Simulation summary

At the transition-state theory on r2SCAN+rVV10 level, bis(ethylcyclopentadienyl)ruthenium adsorbed on a full inhibitor layer of iodoethane (bound by EtI → C2H4* + I* + ½ H2; 2.5 per nm²), less one molecule per cell, on pristine Ru(0001) (1.57 nm² periodic slab model) (remark: not checked against measurements; with estimated vibrations) shows a Arrhenius activation energy of molecular desorption (250 °C) of 1.60 eV, a log10 of the prefactor of molecular desorption in s⁻¹ (250 °C) of 18.5, a log10 of the rate constant of molecular desorption in s⁻¹ (150 °C) of -0.6, a log10 of the rate constant of molecular desorption in s⁻¹ (250 °C) of 3.1 and a log10 of the rate constant of molecular desorption in s⁻¹ (350 °C) of 5.5.

According to LC-ωPBE-D3(BJ)/SMD//B3LYP-D4, the aqueous oxidation of the Si-Si bond of SiF-Si across the dimer of a nine-atom cage cut from Si(100) and capped with H (a cluster model of silicon) by HO2⁻ (stepwise oxidation mechanism, 3 additional explicit waters, etchant concentration 1 mol/L) (remark: this method missed its lab check) has a Gibbs energy of the reactant complex relative to the separated reactants (25 °C) of 19.9 kJ/mol, a Gibbs energy of the first transition state relative to the separated reactants (Si-O forms and H transfer, 25 °C) of 41.9 kJ/mol, a Gibbs energy of the first intermediate relative to the separated reactants (adduct, 25 °C) of -10.3 kJ/mol, a Gibbs energy of the second transition state relative to the separated reactants (Si-Si breaks, 25 °C) of 8.5 kJ/mol, a Gibbs energy of the second intermediate relative to the separated reactants (with the bond broken and a new group on the center, 25 °C) of -3.1 kJ/mol and a Gibbs energy of the third transition state relative to the separated reactants (Si-O forms, O-O breaks and 2 H transfers, 25 °C) of 60.0 kJ/mol.

At the ωB97M(2) with measured sublimation enthalpies level, the reaction MoHCp(CO)3(g) + 5/2 N2H4(g) → Mo(s) + 5 HCN(g) + 3 CO(g) + 11/2 H2(g) (remark: the same calculation in ωB97M-V missed its lab check) shows a reaction enthalpy at 298 K of 4.89 eV.

At the PBE0-D3(BJ)/SMD//B3LYP-D4 level, splitting of Si(CH₃)₂(OH)–OSi(OH)₃ (a cluster mimicking low-k organosilica) at the Si–O bond by HF₂⁻ under aqueous conditions (microsolvated by 3 additional H2O, c(etchant) = 1 mol/L, direct path without an adduct) (remark: this method missed its lab check) shows a Gibbs energy of the reactant complex relative to the separated reactants (25 °C) of -3.6 kJ/mol, a Gibbs energy of the transition state relative to the separated reactants (Si-F forms, Si-O breaks and H transfer, 25 °C) of 86.1 kJ/mol and a Gibbs energy of the product complex relative to the separated reactants (25 °C) of 4.2 kJ/mol.

At the r2SCAN+rVV10 level, the reaction N-AlMe(OiPr)* + H → N-AlMe(OCMe2)* + H2 (hydrogen abstraction by a radical; following N-H* + AlMe2(OiPr) → N-AlMe(OiPr)* + CH4; the grafted Al is bonded to one N and one NH2 of the surface) on AlN(10-10), with one NH2 on each top Al and one H on each top N (0.93 nm² cell) (remark: not checked against measurements; no saddle was found) shows an activation barrier (from the start of the path) of 0.00 eV and an overall barrier (largest rise from any state to a later one, desorption included) of 0.07 eV.

At the binary-encounter-Bethe (BEB) theory on Hartree-Fock orbitals with an ωB97M-V threshold level, gaseous GaCl2(OMe) (name: dichloro(methoxo)gallium) (remark: not checked against measurements) shows an electron-impact ionization rate coefficient (Maxwellian electrons, kT = 2 eV) of 1.5e-16 m³/s, an electron-impact ionization rate coefficient (Maxwellian electrons, kT = 3 eV) of 1.6e-15 m³/s, an electron-impact ionization rate coefficient (Maxwellian electrons, kT = 5 eV) of 1.3e-14 m³/s and an electron-impact ionization rate coefficient (Maxwellian electrons, kT = 10 eV) of 7.7e-14 m³/s.

At the one-shot HSE06 on r2SCAN+rVV10 orbitals and geometries level, a free-standing (101) film of 5 cation layers cut from polar orthorhombic (Pca21) HfO2 (polar axis c, bare) (remark: not checked against measurements; it may have no barrier to the lower form; only metastable; the k-mesh can miss a band edge) shows an electron affinity (from the bulk band edge, polarization's positive face) of 0.78 eV and an electron affinity (from the bulk band edge, polarization's negative face) of 1.98 eV.

At the r2SCAN+rVV10 level, BuOH adsorbed on amorphous SiO2 with 4.1 OH per nm² (molecular adsorbate, areal density 0.69 nm⁻²) (remark: one small patch, and a learned potential made the glass; the surface is metastable, as it has a lower form) shows a deformation energy of the surface of 0.10 eV, a deformation energy of the adsorbate of 0.03 eV, an interaction energy of the deformed adsorbate and surface of -1.32 eV and a nonlocal dispersion term of the adsorption energy of -0.39 eV.

At the HSE06-D3(BJ)//r2SCAN+rVV10 level, H2 adsorbed on β-Si3N4(0001) with 6.0 OH and 6.0 NH per nm², carrying the product of O-H* + MoCl5 → O-MoCl4* + HCl (1.50 nm² periodic slab model) (remark: not checked against measurements; the precursor's own reaction is doubtful; the slab has a lower form) shows a molecular adsorption energy (negative if bound) of -0.05 eV.

According to HSE06 on r2SCAN geometries, an O atom (bonded to 3 In; to 3 In and 1 Zn without the defect; 1.83 Å from the defect) at an O vacancy (charge +2; the missing O was bonded to 3 In; nearest metals In at 2.1 Å, In at 2.2 Å, In at 2.3 Å, In at 3.2 Å and In at 3.3 Å) in amorphous multicomponent oxide with In, Ga and Zn cations in a mole ratio of 3:1:1 (remark: such values missed their lab check; a learned potential made the glass; the sign means little, as η is near 1) has a quadrupole coupling C_Q of ¹⁷O of 4.40 MHz.

According to HSE06-D3(BJ)//r2SCAN+rVV10, the reaction Zn* + F* + iPrOH(g) → Zn(OiPr)* + HF(g) at a top Zn atom (originally bonded to 4 F and 1 O) on fluorinated w-ZnO(101̄0) (11.9 F/nm²) (in-plane supercell area: 1.34 nm2) (remark: not checked against measurements; the surface is metastable, as it has a lower form) has a reaction energy of the ligand's uptake of -0.29 eV.

At the LAK on r2SCAN geometries level, an O atom (neighbours Zn at 1.89 Å (which has 4 O), Zn at 1.90 Å (4 O), In at 2.06 Å (5 O); 2.43 Å from the defect) at interstitial H (charge 0; as H on metal; nearest metals Zn at 1.8 Å, In at 2.1 Å, In at 2.7 Å, Ga at 3.2 Å and In at 3.5 Å) in a-InGaZnO₄ (cooling rate 270 K/ps) (remark: a learned potential made the glass; the structure isn't a minimum in HSE06; this form is never the stable one in HSE06) shows an isotropic ¹⁷O hyperfine coupling of -35.9 MHz, a principal ¹⁷O hyperfine value (smallest in size) of -13.3 MHz, a principal ¹⁷O hyperfine value (middle in size) of -13.4 MHz and a principal ¹⁷O hyperfine value (largest in size) of -80.9 MHz.

At the r2SCAN with semicore states level, an amorphous multicomponent oxide with In, Ga and Zn cations in a mole ratio of 5:1:6 (no defects) (remark: such values missed their lab check; a learned potential made the glass) shows a mean size of the quadrupole coupling C_Q of ⁶⁷Zn (highest of 4 quenched samples) of 21.5 MHz, a scatter (1σ) of the mean size of the quadrupole coupling C_Q of ⁶⁷Zn (over 4 quenched samples) of 0.3 MHz, a mean size of the quadrupole coupling C_Q of ⁷¹Ga (mean over 4 quenched samples) of 19.2 MHz, a mean size of the quadrupole coupling C_Q of ⁷¹Ga (lowest of 4 quenched samples) of 17.3 MHz, a mean size of the quadrupole coupling C_Q of ⁷¹Ga (highest of 4 quenched samples) of 20.1 MHz and a scatter (1σ) of the mean size of the quadrupole coupling C_Q of ⁷¹Ga (over 4 quenched samples) of 1.3 MHz.

At the optB88-vdW//rev-vdW-DF2 level, adsorbed C₂H₂ on Rh(111) with preadsorbed C at 4.0 atoms/nm² (periodic surface cell of 1.01 square nanometres) (remark: the same calculation in rev-vdW-DF2 missed its lab check on clean surfaces) shows an adsorption energy (negative if bound) of -2.40 eV and a change in adsorption energy from the clean surface (positive if weaker) of 0.32 eV.

At the optB88-vdW//r2SCAN+rVV10 level, a full inhibitor layer of butanal (bound by butanal + H* → C4H9O*) on hydroxylated monoclinic ZrO2(-111), with 4.5 bridging OH per nm² (1.33 nm² cell, 3.0 molecules per nm²) (remark: r2SCAN+rVV10 missed its lab check on layers' densities and losses) shows a mean reaction energy per molecule of -1.41 eV and a reaction energy of putting back the most weakly held molecule of -1.35 eV.

According to PBE0-D4//rev-vdW-DF2, solid BCl3 (molecular crystal, space group P63/m, 2 formula units per primitive cell) (remark: the same calculation in rev-vdW-DF2 missed its lab check on differences between like compounds) has a static sublimation energy (no vibrations) of 39.6 kJ/mol, a sublimation enthalpy at 298 K of 34.7 kJ/mol and a D4 dispersion part of the static sublimation energy of 44.6 kJ/mol.

According to scalar-relativistic ωB97M-V, the Ir–Au pair (neutral atoms, isolated) (lowest-energy electronic solution found, vs. two non-interacting atoms) (remark: not checked against measurements) has an interaction energy (0.45 Å apart) of 7966.4 eV, an interaction energy (0.5 Å apart) of 5532.3 eV, an interaction energy (0.6 Å apart) of 2846.5 eV, an interaction energy (0.7 Å apart) of 1580.7 eV, an interaction energy (0.8 Å apart) of 914.7 eV and an interaction energy (0.9 Å apart) of 545.0 eV.

According to r2SCAN+rVV10, a w-Al₀.₆₇Sc₀.₃₃N(0001) capacitor (Ta(110) electrodes, shorted, V = 0) (8 cation planes thick, ordered alloy with zigzag chains of the rarer cation, bcc Ta strained to fit the film, single domain) (remark: not checked against measurements; the electrode is strained by up to 5.2%; an interface reacted) has an out-of-plane zero-field polarization of the structure in the film's middle (counted from the layered hexagonal structure) of 107.4 μC/cm², an electric displacement field in the film's middle of 107.7 μC/cm² and an out-of-plane strain in the film's middle (relative to the bulk at the same in-plane lattice) of 0.2 %.

According to transition-state theory on r2SCAN+rVV10, the reaction [C4H10O3P]H* + Ru(EtCp)2 → [C4H10O3P]Ru(EtCp)* + EtCpH (Ru(EtCp)2 = bis(ethylcyclopentadienyl)ruthenium) at a full inhibitor layer of butylphosphonic acid (bound by BuPO3H2 → PC4H10O3* + ½ H2; 5.4 per nm²) on bare W(110) (1.48 nm² cell, gas at 10 Pa) (remark: not checked against measurements; from a constrained structure, not a true saddle; with estimated vibrations) has a log10 of the prefactor of the reaction from the adsorbed state in s⁻¹ (250 °C) of 12.6 and a log10 of the rate constant of the reaction from the adsorbed state in s⁻¹ (250 °C) of -54.2.

At the PBEsol on HSE06 geometries level, a defect pair of H in an interstitial position and a missing Al atom in alpha-Al₂O₃ (charge -1, spin 1/2, about C1 symmetry, nucleus: Al with 6 O at 1.84 to 1.99 Å, 1.87 Å from the atom with the most spin) shows a quadrupole coupling eQVzz/h of ²⁷Al of -1.81 MHz and a net spin on the atom (in its Voronoi cell) of -0.002 electrons.

According to PBE0-D3(BJ)//ωB97X-D3(BJ), the gas-phase ion-pair formation e⁻ + RhMeCl → RhMe⁺ + Cl⁻ + e⁻ (remark: not checked against measurements) has a thermochemical threshold energy at 0 K of 7.69 eV.

At the r2SCAN level, an O atom (bonded to 2 In, 1 Ga and 1 Zn; 3.07 Å from the defect) at an O vacancy holding two H (charge +2; as one H on metal and a hydroxyl; the missing O was bonded to 3 In; nearest metals In at 2.1 Å, In at 2.5 Å, Zn at 2.8 Å, In at 2.9 Å and Zn at 3.4 Å) in amorphous multicomponent oxide with In, Ga and Zn cations in a mole ratio of 4:2:3 (remark: such values missed their lab check; a learned potential made the glass) shows a quadrupole coupling C_Q of ¹⁷O of 2.70 MHz and a field-gradient asymmetry η of 0.51.

At the r2SCAN+rVV10 level, polar orthorhombic (Pca21) ZrO₂ with Mg on 3.12% of the cation sites and compensating vacancies on 1.56% of the O sites ((001) film with εxx = εyy = -3% in the film plane, one Zr₃₁MgO₆₃ SQS supercell, all polar units switched together via the tetragonal phase) shows a mean travel of the anions relative to the cations of 0.586 Å and an effective charge of an anion over its travel of -2.07 e.

According to RPBE + dilute-defect thermodynamics, a missing Y atom in Al₃Y [P6₃/mmc] (remark: not checked against measurements) has an effective formation energy at low temperature (stoichiometric crystal) of 1.64 eV.

At the a collision-limit estimate on ωB97M-V//PBE0-D3(BJ) level, the gas-phase reaction Sn(NiPr2)4 → Sn(NiPr2)3 + NiPr2 (remark: not checked against measurements) shows a log10 of an upper bound on the high-pressure rate constant in s⁻¹ (200 °C) of -0.6, a log10 of an upper bound on the high-pressure rate constant in s⁻¹ (300 °C) of 3.3 and a log10 of an upper bound on the high-pressure rate constant in s⁻¹ (400 °C) of 6.0.

At the r2SCAN+rVV10 level, ferroelectric orthorhombic (Pca2_1) Hf₀.₅Zr₀.₅O₂(111) sandwiched between short-circuited Mo(111) electrodes (6 cation planes thick, ordered alloy, bcc Mo strained to fit the film, abrupt single-domain model, polarization counted from cubic fluorite, at the interface that the polarization points away from) (remark: not checked against measurements; the electrode is strained by up to 7.2%) shows a distance from the film's outermost cations to the electrode's first plane of 2.52 Å, a buckling of the electrode's first plane of 0.13 Å, a Bader charge of the nearer half of the electrode of 2.55 e/nm², a mean Bader charge of the film's outermost O of -1.30 e and a greatest height of the film's O beyond its outermost cations of 1.26 Å.

According to r2SCAN, the 11 O atoms (those within 4 Å of the defect) at an O vacancy holding one H (charge +1; as H on metal; the missing O was bonded to 3 In and 1 Zn; nearest metals In at 1.9 Å, In at 2.5 Å, Zn at 2.6 Å, In at 2.7 Å and In at 3.3 Å) in amorphous multicomponent oxide with In, Ga and Zn cations in a mole ratio of 2:1:1 (remark: not checked against measurements; a learned potential made the glass; includes a lasting rearrangement of the glass; without the cell's charged background, about 0.2 eV higher per unit of positive charge) has a mean initial-state O 1s binding-energy shift (relative to the same atoms without the defect) of 0.08 eV.

According to harmonic transition-state theory on RPBE//rev-vdW-DF2, *Al(C₂H₅)Cl → *AlCl + *C₂H₅ on the Al-terminated (110) facet of Al₃Ta (remark: no saddle, and the path may rise further) has a log10 of the forward rate constant in s⁻¹ (200 °C) of 6.2, a log10 of the forward rate constant in s⁻¹ (300 °C) of 7.3, a log10 of the forward rate constant in s⁻¹ (400 °C) of 8.0 and a log10 of the backward rate constant in s⁻¹ (300 °C, per site at unit coverages) of 11.9.

At the PBEsol on r2SCAN geometries level, the anion-plane coherent twin interface on (111) in ZrC [Fm3̄m] (remark: not checked against measurements) shows a fault energy of 1966 mJ/m².

According to PBE0-D3(BJ)//ωB97X-D3(BJ), the gas-phase dissociation ZrCl(OMe)3 → ZrCl(OMe)2 + OCH3 (remark: not checked against measurements) has a bond dissociation energy at 0 K of 4.69 eV.

At the HSE06 ΔSCF on r2SCAN geometries level, H in an interstitial position in wurtzite GaN (charge -1, atom: Ga with 1 H at 1.82 Å and 4 N at 1.97 to 2.03 Å, 1.8 Å from the defect) (remark: such values missed their lab check, which had only other elements) shows a core-level Ga 2p binding-energy shift (relative to the perfect crystal) of -0.73 eV.

According to r2SCAN-D4//ωB97X-D3(BJ), gaseous TiI3 (name: titanium triiodide) (remark: not checked against measurements) has an adiabatic ionization energy of 8.01 eV and an adiabatic electron affinity of 2.35 eV.